Calculated properties

PBE+D3(BJ) run on ordered MoS0.5Se1.5 (space group Cm, No. 8), two-dimensional (2D) nanosheet, number of layers: 1 finished: mean distance to the closest neighbouring atom = 2.465 Å, distance between the outermost atomic planes = 3.406 Å, lattice constant a = 3.249 Å, b = 5.624 Å
DFT (LDA) run on (11-20) ordered GaP0.5As0.5 surface (space group P3m1, No. 156), t_film = 7.8 Å finished: ionisation energy = 5.56 eV
DFT-PBEsol run on TaW2Mo2 (space group I4/mmm) finished: D(E) averaged from about 0.2 eV below to about 0.2 eV above EF = 0.374 states/eV per atom
PBEsol+D3 run on CdCl2, In substituting for Cd in a sheet, 25% In (remark: doubtful) finished: work function φ = 5.23 eV